Simulation summary

1. Sc3NiAl3Si2(10-10) surface (#189), 11.3 Å film: hybrid DFT (HSE06) work function 3.40 eV